Crystal, Space group, Functional, Remark, Result
Ca2FeNiH6, Fm-3m, r2SCAN, -, largest atomic moment 0.65 μB; magnetisation 0.00 T
(02-21)-oriented Cu3WSbTe3 surface, R3m, r2SCAN, may be polar, surface energy 0.62 J/m2
Ca5Ti3Ta4N12, P-3m1, r2SCAN, -, magnetic moment 0.00 μB/atom
(10-12)-oriented LiZrSe2 surface, P-3m1, r2SCAN, -, surface energy 0.47 J/m2
KBaYS3, C2/m, HSE06, -, calculated band gap 3.24 eV
Ba3Rh2F12, Pn-3m, r²SCAN+rVV10, -, density 5.19 g/cm³; energy above competing phases 48 meV/atom; cohesive energy 4.80 eV/atom
MgAl2GeAs4, Pmn2_1, r2SCAN, -, shear modulus 36 GPa; Young's modulus 91 GPa
ZnCoS2, P-4m2, PBEsol, -, density 4.47 g/cm³; energy above competing phases 226 meV/atom
PaRhGe, Pnma, r2SCAN, -, density 11.84 g/cm³; energy above competing phases -122 meV/atom; cohesive energy 6.11 eV/atom; states at Fermi level 0.15 per eV per atom
Fe4B6O13, Cm, "r²SCAN+U, with HSE06's ε∞", -, "highest vibration at Γ, with the longitudinal shift 1485 cm⁻¹; width of negative permittivity between 770 and 1250 cm⁻¹ 0 cm⁻¹"
NbVTe2Cl6O2F8, Pm, "at 0 K, r²SCAN+rVV10", -, largest clamped Pockels coefficient r 20.66 pm/V; largest clamped n³r 116.9 pm/V; clamped n³r over the permittivity along the field in the best direction 12.04 pm/V
(107)-oriented Ba2Ca2Zn3As3F5 surface, P4/nmm, r2SCAN, -, surface energy 0.46 J/m2
CuAuSiTe3, P2_1, r2SCAN, -, shear modulus 23 GPa; Young's modulus 62 GPa
Ni11O12, P3_112, r²SCAN+U, -, density 6.49 g/cm³; energy above competing phases 54 meV/atom
HfNbN2, R-3m, r2SCAN, -, shear modulus 164 GPa; Young's modulus 415 GPa
Zn2SiSe4, P-42m, r²SCAN+rVV10, -, formation energy -0.66 eV/atom